According to PBEsol on rescaled r²SCAN geometries, cleavage through a sheet of Si on Cu sites in the (100) plane of Cu (Fm-3m) (3.92 Si per nm² or 1 per 4 primitive cells of the plane, neutral cell, cut between atomic planes 1.79 Å apart) (remark: not checked against measurements) has an energy per unit cross-sectional area to cleave into two relaxed surfaces of 3.49 J m⁻².